DFT results

When the Li interstitial adjacent to substitutional Ti on the Hf site in monoclinic hafnium(IV) oxide (P21/c) (spin magnetic moments of 0 and 1 μB in charge states +1 and 0, respectively) is calculated with HSE06 (remark: such values missed their lab check), the photoluminescence linewidth at 0 K for recombination of a conduction-band electron with the defect in charge state +1 is 0.56 eV.